INU [P4/nmm], nanosheet, 2L / HISS / VBM depth below vacuum: 5.73 eV
ordered ScRu₂Ga₀.₅Al₀.₅ [P4/mmm], neutral Ru_Sc center (site 1 of 2), 32-atom supercell, referenced to the pure elements / HSE (remark: doubtful: it includes the strain energy of another functional's geometry) / ΔEf: 1.74 eV